DFT results

TiN(111) with 1 ML NH on the next N sites and adsorbed CF3COOH, associative (non-dissociative) adsorption at 1.08 nm⁻²
functional: r²SCAN+rVV10
remark: not checked against measurements; an idealized termination
E_ads (negative for stable adsorption): -0.69 eV

gas-phase reaction Ti(C5Me5)H(OMe)2 → Ti(C5Me5)(OMe) + MeOH
functional: transition-state theory on r²SCAN-D4//PBE0-D3(BJ)
remark: not checked against measurements; the saddle lies below the separated products; the program warned about an electronic state; the products need a change of spin
log10 of the HPL rate constant k∞ in s⁻¹ at 200 °C: -12.4
log10 of the HPL rate constant k∞ in s⁻¹ at 300 °C: -7.9
log10 of the HPL rate constant k∞ in s⁻¹ at 400 °C: -4.7

Ba3Ga2Al3 (space group P63/mmc), r2SCAN structure
functional: r²SCAN with spin–orbit coupling
⟨vF⟩: 4.31 ×10⁵ m/s

MoSi2 (space group I4/mmm), Mo-site Ti at a (110) planar stacking fault (SF), 1/4[1-11] translation across the fault plane
functional: RPBE on r²SCAN geometries
remark: not checked against measurements
segregation energy at the site closest to the fault plane (negative = bound): -0.254 eV

third transition state in the aqueous cleavage of the Si-Si bond of Si(SiH3)(NH2)(OH)-SiH3 (a cluster model of silicon with nitrogen) by OH⁻, 3 further explicit waters, etchant at 1 mol/L, associative path; at this point: H transfer
functional: ωB97M-V/SMD//B3LYP-D4
partial charge on the central Si from IAO population analysis: 1.47 e
IAO charge q(Si) of the leaving atom: -0.04 e

YAl3N4 (space group Cm), Ga replacing Al, ordered alloy, Wyckoff position 2a, coordinated by 4 N at an average distance of 1.96 Å, chemical potentials referenced to the elemental phases
functional: HSE
remark: a lower state may be missing; not checked against measurements
defect formation energy E^f for a mid-gap Fermi level: 1.68 eV
stable charge state q at midgap EF: 0.00 e
formation energy E_f of the defect with charge 0 for a Fermi level at the top of the valence band: 1.68 eV

two-H O-vacancy complex in a-InGaZnO4 cooled at 270×10¹² K s⁻¹
functional: HSE
remark: a learned potential made the glass; not checked against measurements; the RPA puts such levels lower in energy
σ of ε(+2/0) over sites: 0.13 eV
σ of ε(+2/0) over sites, after any downhill hop at each charge: 0.13 eV

initially bare wurtzite ZnO(10-10) slab with 4.5 adsorbed HF per nm², removal of one surface atom as H2O(g), surface unit cell of 1.34 nm²
functional: rev-vdW-DF2//r²SCAN+rVV10
remark: not checked against measurements; a rebuilt layer, which a real surface needn't reach; an upper bound
energy cost of removal at the easiest site found, with any ligands abstracted from the surface: 1.50 eV